Simulation summary

GeSnC2 (No. 187) by LDA => lowest optical phonon frequency at Γ (imaginary shown as negative) -190.5 1/cm
RuPtGeSi (No. 6) by PET-OMat-S (machine-learned potential) => lowest optical phonon frequency at Γ (imaginary shown as negative) 74.33 1/cm
CoSbS (No. 198), -2.4% (001) biaxial strain, out-of-plane dimension fixed by MACE-MPA-0+D3(BJ) (machine-learned potential) => lowest optical phonon frequency at Γ (imaginary shown as negative) 122.6 1/cm
TiN, shear strain of +3.6% between the [110] and [001] directions by PET-OMAD-S (machine-learned potential) => lowest optical phonon frequency at Γ (imaginary shown as negative) 526.5 1/cm
Al2O3 (R-3) by PBE => lowest optical phonon frequency at Γ (imaginary shown as negative) 266.4 1/cm, mean clamped-ion dielectric constant 3.151, directionally averaged long-wavelength refractive index 1.775, linear birefringence (e-ray index minus o-ray index) -0.043; vs measured: Al2O3 (phase not stated): electronic permittivity = 3.1 (from n squared); Al2O3 (sapphire, R-3c): refractive index = 1.762 (mean index), size of the birefringence = 0.008 (single crystal, at 1053 nm)
InAlAsBi (R3m) by PBE => lowest optical phonon frequency at Γ (imaginary shown as negative) 37.68 1/cm
chalcopyrite CdGeAs2 (No. 122) by PBEsol => lowest optical phonon frequency at Γ (imaginary shown as negative) 41.82 1/cm
CdCl2 (R-3m), +3% shear strain between [0001] and [1-100] by LDA => lowest optical phonon frequency at Γ (imaginary shown as negative) 141.8 1/cm
AlInSb2 (No. 115), under uniaxial strain of -0.5% in the [100] direction by PBEsol => lowest optical phonon frequency at Γ (imaginary shown as negative) 46.45 1/cm
WTi (No. 65), under uniaxial strain of +1.5% in the [010] direction by EAM (force field) => lowest optical phonon frequency at Γ (imaginary shown as negative) 88.15 1/cm
WSeTe (No. 186), -2.25% (0001) biaxial strain, out-of-plane dimension fixed by PBE+D3(BJ) => lowest optical phonon frequency at Γ (imaginary shown as negative) 30.76 1/cm, mean clamped-ion dielectric constant 15.68
TiZrEu2O6 (No. 123) by MACE-MPA-0 (machine-learned potential) => lowest optical phonon frequency at Γ (imaginary shown as negative) -107.2 1/cm